DFT results

Within r2SCAN+rVV10//rev-vdW-DF2, N2O* → N2* + O* on Mo(110) precovered with 1.7 C6H6/nm² (surface cell area 1.75 nm²) (remark: the same calculation in rev-vdW-DF2 missed its lab check on clean surfaces' barriers) is found to have an E_a of the reverse step, with the products adsorbed apart as the reference of 3.51 eV and an E_TS relative to the gas-phase reactant of -3.20 eV.

Within PBE0-D3(BJ)//ωB97X-D3(BJ), the ligand-exchange pathway from Ti(CH3)Cl3 + Al(C2H5)3 to Ti(C2H5)(CH3)Cl2 + Al(C2H5)2Cl in the gas phase (remark: not checked against measurements) is found to have a ΔH_rxn at 298 K of -7.9 kJ/mol.

polar orthorhombic (Pca21) HfO2 with Sc on 12.5% of the cation sites and compensating vacancies on 3.12% of the O sites ((001) film at 0% biaxial strain, one quasi-random Hf28Sc4O62 cell) was studied in r2SCAN+rVV10 (remark: not checked against measurements), where its unit-cell edge length a equals 5.204 Å, its unit-cell dimension along the b axis equals 5.030 Å and its unit-cell edge c equals 5.055 Å.

Within r2SCAN+rVV10, an isolated slab with 12 metal-atom layers built from bulk ferroelectric Pca21 HfO2 in the (011) orientation (P ∥ c, 3 H2O(ads) per face and 1 H⁺ transferred (+ face → − face) per 37 Å² cell) (remark: not checked against measurements; the bare film is only metastable) is found to have a H2O adsorption energy per cell relative to the bare film (negative = favorable) of -11.168 eV.

An ordered monolayer of the phosphonic acid C11H26NO3P (R-PO(OH)2 → RPO3H* + ½ H2, R = 11-aminoundecyl) on clean Al(111) (grafting density 3.63 molecules/nm², 1 per simulation cell) was studied in BEEF-vdW on rev-vdW-DF2 geometries (remark: not checked against measurements; a thicker slab binds a little more weakly), where its ΔE_rxn per molecule (vs uncoated surface + gas, negative if favourable) equals -2.97 eV.

Within harmonic transition-state theory on RPBE//rev-vdW-DF2, the reaction Ni(iPr-dad)* → Ni* + iPr-dad* on Al-terminated Ni2Al3(10-11) (iPr-dad: 1,4-diisopropyl-1,4-diazabutadiene) (remark: the barrier may be far too high, as the top wasn't joined to the reactant; no saddle, as the path falls straight to the products) is found to have a log10 of the forward rate coefficient in s⁻¹ at 200 °C of 7.6, a log10 of the forward rate coefficient in s⁻¹ at 300 °C of 8.6 and a log10 of the forward rate coefficient in s⁻¹ at 400 °C of 9.3.

aqueous Ga-N scission with H3PO4 as the etching species (GaCl2(H2O)-NH2 cluster for GaN) (3 extra explicit H2O, [etchant] = 1 M, incoming ligand coordinates to the metal first) was studied in ωB97M-V/C-PCM//B3LYP-D4 (remark: this method missed its lab check; the change with temperature is unreliable; the metal has fewer neighbors than in many solids, so may react far more easily than its film; the metal may hold too few waters; ωB97M-V's barriers on metals are below measured ones), where its per-bond log10 TST rate (rate in s⁻¹) for 1 M etchant at T = 80 °C equals 5.7 and its per-bond log10 TST rate (rate in s⁻¹) for 1 M etchant at T = 160 °C equals 6.7.

An O atom (bonded to 4 In; 3.62 Å from the defect) at an O vacancy holding one H (charge -1; as H on metal; the missing O was bonded to 4 In; nearest metals In at 1.7 Å, In at 2.3 Å, In at 2.4 Å, In at 2.7 Å and In at 3.2 Å) in indium gallium oxide (amorphous, 3 In per 1 Ga) was studied in LAK on r2SCAN geometries (remark: such values missed their lab check; a learned potential made the glass; it may ionize in a larger cell; metals trap two of the electrons, and in HSE06 such forms are almost never as stable as charge +1), where its oxygen-17 quadrupolar coupling C_Q equals 2.56 MHz.

the dissociation of adsorbed SiH3CH3 into adsorbed SiH2CH3 and H on the I-covered, Si-terminated NbSi2(10-12) surface (5.2 I nm⁻²) (surface cell area 1.53 nm²) was studied in harmonic transition-state theory on rev-vdW-DF2 (remark: this method missed its lab check on clean surfaces' barriers; the surface itself rearranges; the layer rearranges into a higher form than its reference, and a lower one may exist; any barrier to entering the layer is left out), where its log10 of the reactive sticking probability at 300 °C, assuming no blocking by the layer equals -0.7.

Within r²SCAN, a Si dangling bond (backed by two Si and one Ge, a model of the Pb1 centre) near the interface of SiO2/Si0.5Ge0.5(001) strained to Si (1.0 Å into the Si0.5Ge0.5 from interface 1, total charge 0, reaction: Si• + HF → Si-F + H) (remark: one path at one site in one model; not checked against measurements) is found to have a reaction energy from isolated reactants to isolated products of 0.50 eV.

Within optB88-vdW//rev-vdW-DF2, the reaction CH2CH* → CH2* + CH* on Al/Cu-terminated θ-CuAl2(101) (remark: the same calculation in rev-vdW-DF2 missed its lab check; the barrier may be too low, as DFT didn't follow the whole path) is found to have an energy barrier for the surface reaction from the adsorbed initial state of 1.36 eV.

Ge on Hf's site in HfC in Fm-3m was studied in RPBE on r2SCAN geometries (remark: not checked against measurements), where its dissolution energy of Ge with elemental bulk Ge and Hf as reference states equals 6.44 eV.